Simulation summary

Calculations on a neutral Ba vacancy defect (VBa) in BaLiOH (P4/nmm) (32-atom supercell) with r²SCAN+D3(BJ) (remark: doubtful: the moment doesn't fit the electron count, so bands are partly filled on this k-mesh) yield a net μ_spin per cell of 1.778 μ_B and a highest spin moment of any atom of 0.226 μ_B.

With r²SCAN+D3(BJ)-ATM, we obtain for substitutional Sr on the Zr site (SrZr) (8-fold site) in Zr3GeO8 (I-42m) (sublattice concentration 1/6) a net μ_spin per cell of 2 μ_B and a highest spin moment of any atom of 0.347 μ_B.

Calculations on a neutral Cu-on-Ga antisite defect (CuGa) in GaCuSi2O6 (R3) (40-atom supercell, referenced to the pure elements) with HSE (remark: doubtful: it includes the strain energy of another functional's geometry) yield an energy of formation of 2.6 eV.

With HSE, we obtain for substitutional Be on the Al site (BeAl) in AlGa2InAs4 (Amm2) (sublattice concentration 1/4) (remark: doubtful: it includes the strain energy of another functional's geometry) a substitutional energy of 1.5 eV.

With MACE-MPA-0 (machine-learned potential), we obtain for substitutional Sb on the Ge site (SbGe) (site 2 of 4) in Nb3Sc2Ge3 (Amm2) (sublattice concentration 1/12) a substitutional energy of 0.6 eV.

Calculations on the (10-10) surface of AuCu5 (P-62m) (7.8 Å film) with r²SCAN yield an average nearest-neighbour interatomic distance of 2.486 Å, a height difference between the highest and lowest nuclei in the film of 6.288 Å and a shortest nearest-neighbor distance of 2.425 Å.

Calculations on a (110)-oriented ScMg5Ca4 surface (P4/mmm) (film thickness 10.7 Å) with DFT-LDA yield a work function of 2.2 eV.

With PET-OMat-S (machine-learned potential), we obtain for substitutional In on the Zn site (InZn) in Zn2Sr (P6/mmm) (sublattice concentration 1/24) a substitutional energy of -0.1 eV.

With HSE, we obtain for Au2Ni10SrB6 (P1) (two widely spaced dopants) an electronic density of states near the Fermi level (within about 0.4 eV) of 0.300 states/eV per atom.

Calculations on a (100)-oriented AlZnNO surface (Pca2_1) (film thickness 11.0 Å) with GGA-PBEsol yield an EA of 3.9 eV.

Calculations on a (001)-oriented SnPdZr surface (Pnma) (film thickness 11.8 Å) with GGA-PBEsol yield a work function of 4.7 eV.

With DFT-LDA, we obtain for substitutional Mg on the Ni site (MgNi) in CdI2-type nickel dioxide (sublattice concentration 1/9) a net μ_spin per cell of 0.000 μ_B and a highest spin moment of any atom of 0.000 μ_B.